Task: estimate the HSE06 hybrid DFT result for monoclinic Ti$_3$VC$_2$N$_2$ (space group C2/m) (remark: doubtful: it includes the strain energy of another functional's geometry).
Answer: E$_{form}$ -1.27 eV per atom

Task: estimate the r2SCAN meta-GGA result for orthorhombic BaCaZnAs$_2$ (space group Cmc2$_1$) (remark: doubtful: it includes the strain energy of another functional's geometry).
Answer: E$_{form}$ -1.19 eV per atom

Task: estimate the rev-vdW-DF2 result for a sheet of Sn3S2Se4 (space group C2/m) (1 layer).
Answer: E$_{form}$ -0.32 eV per atom

Task: estimate the BEEF-vdW result for tetragonal Mn$_3$NiSn$_8$ (space group P422) (remark: not the ground state; doubtful: it includes the strain energy of another functional's geometry).
Answer: E$_{form}$ 0.02 eV per atom